First-principles data

At the r²SCAN+U shifted to the HSE06 gap level, RbMnP3O9 [R3] shows a long-wavelength limit of the optical refractive index n∞ of 1.51, an electronic contribution to the dielectric constant of 2.29, a n at 589 nm of 1.53, a long-wavelength birefringence of 0.016, a birefringence at a wavelength of 589 nm of 0.017 and an Abbe number of 72.

At the r²SCAN shifted to the HSE06 gap level, F19 Ga3 Sn5 [I4cm, No. 108] shows a long-wavelength limit of the optical refractive index n∞ of 1.69, an electronic contribution to the dielectric constant of 2.84, a n at 589 nm of 1.72, a long-wavelength birefringence of 0.036, a birefringence at a wavelength of 589 nm of 0.040 and an Abbe number of 32.

At the r²SCAN+U shifted to the HSE06 gap level, O24 P6 Ta3 Ti1 [P1, No. 1] shows a long-wavelength limit of the optical refractive index n∞ of 1.74, an electronic contribution to the dielectric constant of 3.04, a n at 589 nm of 1.86, a long-wavelength birefringence of 0.011, a birefringence at a wavelength of 589 nm of 0.102 and a direct absorption onset at α = 1 μm⁻¹ of 2.11 eV.

According to r²SCAN shifted to the HSE06 gap, Al7 S12 Tl3 [P2_1, No. 4] has a long-wavelength limit of the optical refractive index n∞ of 2.21, an electronic contribution to the dielectric constant of 4.86, a n at 589 nm of 2.30, a long-wavelength birefringence of 0.038, a birefringence at a wavelength of 589 nm of 0.046 and an Abbe number of 17.

At the r²SCAN+U+rVV10 shifted to the HSE06 gap level, Co1 F3 H1 [P2_1/c, No. 14] shows a long-wavelength limit of the optical refractive index n∞ of 1.47, an electronic contribution to the dielectric constant of 2.17, a n at 589 nm of 1.48, a long-wavelength birefringence of 0.032, a birefringence at a wavelength of 589 nm of 0.033 and an Abbe number of 78.

At the r²SCAN shifted to the HSE06 gap level, scheelite-type cesium pertechnetate shows a long-wavelength limit of the optical refractive index n∞ of 1.84, an electronic contribution to the dielectric constant of 3.37, a n at 589 nm of 1.89, a long-wavelength birefringence of 0.009, a birefringence at a wavelength of 589 nm of 0.009 and an Abbe number of 24.

According to r²SCAN+U shifted to the HSE06 gap, Cd1 Mn2 O6 Sn1 [R3, No. 146] has a long-wavelength limit of the optical refractive index n∞ of 2.56, an electronic contribution to the dielectric constant of 6.54, a n at 589 nm of 3.58, a long-wavelength birefringence of 0.034, a birefringence at a wavelength of 589 nm of 0.507 and a direct absorption onset at α = 1 μm⁻¹ of 1.84 eV.

According to r²SCAN+U+rVV10 shifted to the HSE06 gap, C8H14CoO12 [P-1, No. 2] has a long-wavelength limit of the optical refractive index n∞ of 1.69, an electronic contribution to the dielectric constant of 2.86, a n at 589 nm of 1.73, a long-wavelength birefringence of 0.413, a birefringence at a wavelength of 589 nm of 0.474 and an Abbe number of 22.

According to r²SCAN shifted to the HSE06 gap, stannite Cu2BeSnS4 has a long-wavelength limit of the optical refractive index n∞ of 2.75, an electronic contribution to the dielectric constant of 7.56, a n at 589 nm of 2.97, a long-wavelength birefringence of 0.020, a birefringence at a wavelength of 589 nm of 0.097 and a direct absorption onset at α = 1 μm⁻¹ of 1.16 eV.

According to r²SCAN+rVV10 shifted to the HSE06 gap, DyPSe4 [P-1] has a long-wavelength limit of the optical refractive index n∞ of 2.54, an electronic contribution to the dielectric constant of 6.46, a n at 589 nm of 2.77, a long-wavelength birefringence of 0.208, a birefringence at a wavelength of 589 nm of 0.261 and a direct absorption onset at α = 1 μm⁻¹ of 2.41 eV.

According to r²SCAN+rVV10 shifted to the HSE06 gap, Ag1 Al1 S1 Te1 [Cc, No. 9] has a long-wavelength limit of the optical refractive index n∞ of 2.54, an electronic contribution to the dielectric constant of 6.44, a n at 589 nm of 2.73, a long-wavelength birefringence of 0.097, a birefringence at a wavelength of 589 nm of 0.118 and a direct absorption onset at α = 1 μm⁻¹ of 2.68 eV.

According to r²SCAN shifted to the HSE06 gap, Ruddlesden–Popper Na2Gd2Ti3O10 has a long-wavelength limit of the optical refractive index n∞ of 2.11, an electronic contribution to the dielectric constant of 4.44, a n at 589 nm of 2.17, a long-wavelength birefringence of 0.036, a birefringence at a wavelength of 589 nm of 0.033 and an Abbe number of 26.

At the r²SCAN shifted to the HSE06 gap level, magnesium dimolybdate [P2_1, No. 4] shows a long-wavelength limit of the optical refractive index n∞ of 1.90, an electronic contribution to the dielectric constant of 3.59, a n at 589 nm of 1.94, a long-wavelength birefringence of 0.043, a birefringence at a wavelength of 589 nm of 0.044 and an Abbe number of 27.

At the r²SCAN+rVV10 shifted to the HSE06 gap level, Bi2 O1 Se2 [P4/nmm, No. 129] shows a long-wavelength limit of the optical refractive index n∞ of 4.02, an electronic contribution to the dielectric constant of 16.2, a n at 589 nm of 4.09, a long-wavelength birefringence of 1.110, a birefringence at a wavelength of 589 nm of 0.757 and a direct absorption onset at α = 1 μm⁻¹ of 1.11 eV.

According to r²SCAN+U shifted to the HSE06 gap, C1 Li2 Mn1 O7 P1 [P2_1/m, No. 11] has a long-wavelength limit of the optical refractive index n∞ of 1.70, an electronic contribution to the dielectric constant of 2.91, a n at 589 nm of 1.75, a long-wavelength birefringence of 0.168, a birefringence at a wavelength of 589 nm of 0.205 and an Abbe number of 14.

At the r²SCAN+rVV10 shifted to the HSE06 gap level, C10H6N8 [P2_1/c, No. 14] shows a long-wavelength limit of the optical refractive index n∞ of 1.89, an electronic contribution to the dielectric constant of 3.57, a n at 589 nm of 1.96, a long-wavelength birefringence of 0.574, a birefringence at a wavelength of 589 nm of 0.654 and an Abbe number of 14.

According to r²SCAN shifted to the HSE06 gap, Nb1 O12 P2 S1 Y1 [Cc, No. 9] has a long-wavelength limit of the optical refractive index n∞ of 1.69, an electronic contribution to the dielectric constant of 2.86, a n at 589 nm of 1.73, a long-wavelength birefringence of 0.034, a birefringence at a wavelength of 589 nm of 0.042 and an Abbe number of 25.

According to r²SCAN shifted to the HSE06 gap, copper aluminate [I4_1/amd, No. 141] has a long-wavelength limit of the optical refractive index n∞ of 1.87, an electronic contribution to the dielectric constant of 3.51, a n at 589 nm of 1.95, a long-wavelength birefringence of 0.023, a birefringence at a wavelength of 589 nm of 0.050 and an Abbe number of 12.

According to r²SCAN shifted to the HSE06 gap, Al1 Ba1 Ga1 O4 [C2, No. 5] has a long-wavelength limit of the optical refractive index n∞ of 1.71, an electronic contribution to the dielectric constant of 2.91, a n at 589 nm of 1.73, a long-wavelength birefringence of 0.029, a birefringence at a wavelength of 589 nm of 0.030 and an Abbe number of 49.

According to r²SCAN+U+rVV10 shifted to the HSE06 gap, Cl6 Fe1 U1 [C2/m, No. 12] has a long-wavelength limit of the optical refractive index n∞ of 1.84, an electronic contribution to the dielectric constant of 3.38, a n at 589 nm of 1.87, a long-wavelength birefringence of 0.081, a birefringence at a wavelength of 589 nm of 0.095 and an Abbe number of 30.

At the r²SCAN+rVV10 shifted to the HSE06 gap level, Rb4SrU3S12 [Im-3m] shows a long-wavelength limit of the optical refractive index n∞ of 2.85, an electronic contribution to the dielectric constant of 8.12, a n at 589 nm of 2.16, a direct absorption onset at α = 1 μm⁻¹ of 1.36 eV, a computed onset–gap separation (E_onset − E_gap) of 0.03 eV and a direct absorption onset at α = 10 μm⁻¹ of 1.43 eV.

According to r²SCAN shifted to the HSE06 gap, Na4SnS4 [P-421c] has a long-wavelength limit of the optical refractive index n∞ of 2.01, an electronic contribution to the dielectric constant of 4.04, a n at 589 nm of 2.10, a long-wavelength birefringence of 0.013, a birefringence at a wavelength of 589 nm of 0.010 and an Abbe number of 15.

At the r²SCAN shifted to the HSE06 gap level, NaNbO2 [P63/mmc] shows a long-wavelength limit of the optical refractive index n∞ of 2.70, an electronic contribution to the dielectric constant of 7.29, a n at 589 nm of 3.07, a long-wavelength birefringence of 0.940, a birefringence at a wavelength of 589 nm of 1.376 and a direct absorption onset at α = 1 μm⁻¹ of 2.41 eV.

According to r²SCAN+rVV10 shifted to the HSE06 gap, TlCuPdCl6 [C2] has a long-wavelength limit of the optical refractive index n∞ of 2.32, an electronic contribution to the dielectric constant of 5.37, a n at 589 nm of 2.79, a long-wavelength birefringence of 0.182, a birefringence at a wavelength of 589 nm of 0.522 and a direct absorption onset at α = 1 μm⁻¹ of 1.58 eV.

According to r²SCAN+rVV10 shifted to the HSE06 gap, C30H26MnN4O4S2 [P-1] has a long-wavelength limit of the optical refractive index n∞ of 1.86, an electronic contribution to the dielectric constant of 3.45, a n at 589 nm of 1.94, a long-wavelength birefringence of 0.349, a birefringence at a wavelength of 589 nm of 0.447 and a direct absorption onset at α = 1 μm⁻¹ of 3.26 eV.

At the r²SCAN shifted to the HSE06 gap level, Au1 Gd3 O6 [P-1, No. 2] shows a long-wavelength limit of the optical refractive index n∞ of 2.15, an electronic contribution to the dielectric constant of 4.62, a n at 589 nm of 2.21, a long-wavelength birefringence of 0.259, a birefringence at a wavelength of 589 nm of 0.306 and an Abbe number of 24.

Experimentally, HfF4 (C2/c) has a size of the birefringence of 0.04 (at 589 nm). According to r²SCAN shifted to the HSE06 gap, HfF4 [P21/c] has a long-wavelength limit of the optical refractive index n∞ of 1.59, an electronic contribution to the dielectric constant of 2.53, a n at 589 nm of 1.60, a long-wavelength birefringence of 0.015, a birefringence at a wavelength of 589 nm of 0.016 and an Abbe number of 92.

According to r²SCAN+rVV10 shifted to the HSE06 gap, C14H14Cl2CoN4 [P2_1, No. 4] has a long-wavelength limit of the optical refractive index n∞ of 1.69, an electronic contribution to the dielectric constant of 2.87, a n at 589 nm of 1.72, a long-wavelength birefringence of 0.124, a birefringence at a wavelength of 589 nm of 0.132 and an Abbe number of 42.

At the r²SCAN shifted to the HSE06 gap level, H6 Na2 Pt1 [Fm-3m, No. 225] shows a long-wavelength limit of the optical refractive index n∞ of 1.84, an electronic contribution to the dielectric constant of 3.40, a n at 589 nm of 1.89, an Abbe number of 27, a direct absorption onset at α = 1 μm⁻¹ of 5.45 eV and a computed onset–gap separation (E_onset − E_gap) of 0.84 eV.

At the r²SCAN+rVV10 shifted to the HSE06 gap level, P2 Pt1 Rb2 [Cmcm, No. 63] shows a long-wavelength limit of the optical refractive index n∞ of 2.72, an electronic contribution to the dielectric constant of 7.42, a n at 589 nm of 3.42, a long-wavelength birefringence of 0.604, a birefringence at a wavelength of 589 nm of 1.313 and a direct absorption onset at α = 1 μm⁻¹ of 1.76 eV.

According to r²SCAN+U shifted to the HSE06 gap, In2 Na3 Ni1 O6 [C2/m, No. 12] has a long-wavelength limit of the optical refractive index n∞ of 2.02, an electronic contribution to the dielectric constant of 4.10, a n at 589 nm of 2.20, a long-wavelength birefringence of 0.275, a birefringence at a wavelength of 589 nm of 0.435 and a direct absorption onset at α = 1 μm⁻¹ of 2.20 eV.

At the r²SCAN+U shifted to the HSE06 gap level, Cd1 F6 Fe1 K2 [I4/mmm, No. 139] shows a long-wavelength limit of the optical refractive index n∞ of 1.49, an electronic contribution to the dielectric constant of 2.23, a n at 589 nm of 1.51, a long-wavelength birefringence of 0.001, a birefringence at a wavelength of 589 nm of 0.001 and a direct absorption onset at α = 1 μm⁻¹ of 5.28 eV.